DFT results

r²SCAN+rVV10 predicts that a bilayer of α-In2Se3-type In2S3 (fourfold side up) on α-In2Se3-type In2S3 (fourfold side down) in AbBcA BaCcB stacking (at -4% biaxial strain, sites lettered from the bottom, anions in capitals) (remark: not checked against measurements; a layer's own planes slip at some shifts, so it may keep its form only by symmetry) has a valence band maximum at the Γ point with respect to the top-surface vacuum level of -5.405 eV, a VBM weight on layer 1 from the bottom of 51 %, a VBM weight on layer 2 from the bottom of 49 %, an E_CBM(Γ) − E_vac (top side) of -3.924 eV, a proportion of the conduction-band-edge state localised in layer 1 from the bottom of 50 % and a proportion of the conduction-band-edge state localised in layer 2 from the bottom of 50 %.

RPBE on r²SCAN geometries gives vacancy-assisted tungsten migration in RuAl [No. 221] (initial configuration W on Ru site plus V(Ru), ground-state pair has W shifted to the Al site) (remark: the same calculation in r2SCAN missed its lab check; an upper bound) an activation energy for diffusion with a frozen-in vacancy concentration of 1.77 eV.

r²SCAN molecular dynamics predicts that the recoil ejection of Cl from the surface of bare p(2×2) buckled-dimer (100) surface of germanium modified by adding 6.3 chlorine atoms per square nanometer (4.026 eV Cl recoil perpendicular to and away from the surface, outermost site, 1 Cl–Ge surface bond, cell area 1.28 nm², 0 K, one run) has a potential energy change at 13.21 fs of 1.03 eV, a potential energy change at 25.29 fs of 1.92 eV, a potential energy change at 43.78 fs of 2.72 eV, a potential energy change at 68.38 fs of 3.19 eV and a potential energy change at 99.64 fs of 3.42 eV.

PBEsol on r²SCAN geometries predicts that an added iridium atom in amorphous SiO2 of normal density made by bond switching (in charge state 0, mean value across supercells) (remark: not checked against measurements; the glass is a bond-switching model) has a migration barrier over 10 Å from the lowest-energy site of 2.16 eV.

r2SCAN gives an α-In2Se3-type monolayer of AlInSeTe2 (Te-Al-Se-In-Te from the bottom) (the polar form is the one with its fourfold metal below, in a form with sixfold metals and the middle anion centred (AbCaB), on its own relaxed lattice) (remark: not checked against measurements) a total-energy difference E − E(polar) of 609.49 meV per 5-atom cell.

r²SCAN+rVV10 gives a surface Ir atom (bonded to 9 Ir, and to C of the adsorbate; 0.2 Å above the adsorbate-free surface's top heavy atom) beside the adsorbed product of the step W(CO)6 → W(CO)5* + CO* on adsorbate-free Ir(111) (at a coverage of 0.98/nm²) (remark: the product may have lower forms) a shortest Ir-Ir bond distance of 2.70 Å, a largest bond length d(Ir–Ir) of 2.84 Å and a d(Ir–C_ads) of 1.84 Å.

LDA gives monoclinic HfO2, space group P21/c, doped with strontium (3.12% of cation sites) and containing 1.56% compensating oxygen vacancies (polar-phase (001) in-plane lattice, ε_∥ = +2%, this phase in its lowest-energy epitaxial orientation, single quasirandom Hf31SrO63 supercell) (remark: not checked against measurements) a total energy difference with respect to the Pca2_1 ferroelectric film of -66.2 meV per formula unit.

LAK on r²SCAN geometries predicts that a Ga atom (neighbours O at 1.83, 1.87 and 1.88 Å; H at 1.61 Å; nearest metal In at 3.01 Å; 1.61 Å from the defect) at an O vacancy holding one H (charge 0; as H on metal; the missing O was bonded to 2 Ga and 1 Zn; nearest metals Ga at 1.7 Å, Zn at 1.9 Å, Ga at 2.3 Å, Zn at 3.0 Å and In at 3.4 Å) in amorphous In-Ga-Zn-O (In:Ga:Zn = 2:1:2) (remark: a learned potential made the glass; it may ionize in a larger cell; this form is never the stable one in HSE06) has a local s spin magnetization inside the PAW sphere of -0.002 electrons, a p-electron spin moment of the atom within its PAW sphere of 0.003 electrons and a d contribution to the atomic spin moment inside the PAW sphere of 0.007 electrons.

LAK on r²SCAN geometries predicts that a Ga atom (bonded to 5 O at 1.91 to 2.03 Å) in a-In-Ga-O (cation ratio In:Ga = 1:2) (quenched structure 3, no defects) (remark: such values missed their lab check; a learned potential made the glass) has a NQCC C_Q for Ga-71 of 15.7 MHz.

HISS predicts that a-In-Ga-O (In:Ga = 2:1) containing an O_i defect (relative to (1/2)O2 with E_F at the CB minimum, site whose relaxed q = 0 state is a peroxy group, bonds in Å: first O to Ga 1.92 and In 2.18, second O to In 2.15 and 2.26) (remark: a learned potential made the glass; not checked against measurements, and a related check on crystals missed; a single hole may be bound too weakly; one site in one model) has a ΔE_f (charge -1) of 0.11 eV.

HSE06 predicts that interstitial Ta in alpha-Al2O3 [R-3c] (net spin 2 μB at charge -1 and 1 μB at charge -2, in a metastable form at charge -1) (remark: one charge is never the lowest (negative U); such barriers missed their lab check, and real ones can be far lower) has a classical electron-capture energy barrier from the crossing of the configuration-coordinate curves, initial charge -1 of 0.20 eV and a Marcus-theory energy barrier to electron capture, initial charge -1 of 0.18 eV.

RPBE gives volume diffusion of silicon in rhodium (remark: the same calculation in r2SCAN missed its lab check) a diffusion barrier of the Si_RhV_Rh pair of 1.03 eV.

r²SCAN with HSE06 band edges predicts that Ir_Al in ordered In0.25Al0.75As [No. 215] (chemically ordered alloy, elemental reservoirs (Δμ_i = 0 for all species)) (remark: not checked against measurements) has a defect formation energy E^f for a mid-gap Fermi level of 2.91 eV and a defect charge state q (E_F at midgap) of 0.00 e.

r²SCAN with half a core hole predicts that an O atom (of a hydroxyl; neighbours Ga at 1.94 Å (which has 4 O), Zn at 2.11 Å (4 O), In at 2.24 Å (6 O); H at 0.974 Å; 0.97 Å from the defect) at interstitial H (charge +1; as a hydroxyl; nearest metals Ga at 2.3 Å, Zn at 2.6 Å, In at 2.6 Å, Zn at 3.1 Å and Zn at 3.4 Å) in low-density a-InGaZnO4 (ρ = 5.24 g/cm³) (remark: such values missed their lab check; a learned potential made the glass) has an O K-edge NEXAFS onset shift referenced to the same atom without the defect of 2.47 eV and an O K-edge absorption centroid shift relative to the same atom without the defect of 1.19 eV.

r²SCAN+rVV10 predicts that a short-circuited Ir(111)/Hf0.5Zr0.5O2(111)/Ir(111) capacitor with the film in the ferroelectric Pca2_1 phase (6 cation planes thick, ordered alloy, fcc Ir strained to fit the film, abrupt single-domain model, polarization counted from cubic fluorite, with 1/2 O added and 1/2 H added for each outermost cation at its top interface, polarized toward the top interface, at the interface that the polarization points toward) (remark: not checked against measurements; the film reconstructed here) has an areal density of H(film)–Ir(electrode) contacts of 2.2 per nm², a shortest distance from a film hydrogen atom to an electrode iridium atom of 1.59 Å, an average H(film)–Ir(electrode) bond length of 1.59 Å, an areal density of O(film)–Ir(electrode) contacts of 8.8 per nm², a shortest distance from a film oxygen atom to an electrode iridium atom of 1.95 Å and an average O(film)–Ir(electrode) bond length of 2.06 Å.

r²SCAN + T-matrix and Boltzmann transport gives C on Zn's site in zinc-blende ZnSe [F-43m] (neutral) (remark: this method missed its lab check) a concentration of defects at which the phonon thermal conductivity at 300 K falls by 10% of 8.8e+18 cm^-3 and a concentration of defects at which the phonon thermal conductivity at 300 K falls by 50% of 1.4e+20 cm^-3.